DFT results

r²SCAN shifted to the HSE06 gap run on AgCrTiS4 (space group I212121) finished: calculated onset above band gap = 0.14 eV, onset of direct absorption at 10 per μm = 1.41 eV, direct absorption at 589 nm = 26 per μm, efficiency of an ideal solar cell 0.5 μm thick by direct absorption = 21.0 %
r²SCAN shifted to the HSE06 gap run on γ-orthorhombic elemental boron finished: calculated onset above band gap = 0.18 eV, onset of direct absorption at 10 per μm = 2.47 eV, direct absorption at 589 nm = 0.00 per μm, efficiency of an ideal solar cell 0.5 μm thick by direct absorption = 13.3 %
r²SCAN+rVV10 shifted to the HSE06 gap run on GeAsP (space group P1) finished: calculated onset above band gap = 0.34 eV, onset of direct absorption at 10 per μm = 1.98 eV, direct absorption at 589 nm = 13 per μm, efficiency of an ideal solar cell 0.5 μm thick by direct absorption = 21.4 %
r²SCAN shifted to the HSE06 gap run on AgMnPaS₄ (space group Imma) finished: calculated onset above band gap = 0.19 eV, onset of direct absorption at 10 per μm = 2.30 eV, direct absorption at 589 nm = 2.0 per μm, efficiency of an ideal solar cell 0.5 μm thick by direct absorption = 20.3 %
r²SCAN shifted to the HSE06 gap run on Li₄Sc₃PuSe₈ (space group R3̄m) finished: calculated onset above band gap = 0.20 eV, onset of direct absorption at 10 per μm = 2.56 eV, direct absorption at 589 nm = 3.8 per μm, efficiency of an ideal solar cell 0.5 μm thick by direct absorption = 25.3 %
r²SCAN+rVV10 shifted to the HSE06 gap run on Rb₃Mg₂PuCl₉ (space group P3̄m1) finished: calculated onset above band gap = 0.36 eV, onset of direct absorption at 10 per μm = 7.46 eV, direct absorption at 589 nm = 1.6 per μm, efficiency of an ideal solar cell 0.5 μm thick by direct absorption = 21.1 %
r²SCAN shifted to the HSE06 gap run on LaBi₂O₄At (space group P4/mmm) finished: calculated onset above band gap = 0.56 eV, onset of direct absorption at 10 per μm = 3.14 eV, direct absorption at 589 nm = 6.1 per μm, efficiency of an ideal solar cell 0.5 μm thick by direct absorption = 16.8 %
r²SCAN+rVV10 shifted to the HSE06 gap run on Ba₃AsP₂ (space group P6̄2m) finished: calculated onset above band gap = 0.46 eV, onset of direct absorption at 10 per μm = 1.88 eV, direct absorption at 589 nm = 20 per μm, efficiency of an ideal solar cell 0.5 μm thick by direct absorption = 20.9 %